| compound | symmetry | method | remark | result |
|---|---|---|---|---|
| C2H9N4O4Sb | Cc | HSE06+D3 | - | calculated smallest valence-to-conduction band gap at the same k-point 4.830 eV; mh* (harmonic average over directions) 2.447 mₑ |
| C20H12Cl2N4O4 | Cc | HSE06+D3(BJ) | - | calculated smallest valence-to-conduction band gap at the same k-point 2.382 eV |
| NbI5 | P-1 | HSE12 | - | calculated smallest valence-to-conduction band gap at the same k-point 1.695 eV |
| HgCd5O6 | C2/m | HSE | doubtful | calculated smallest valence-to-conduction band gap at the same k-point 0.307 eV |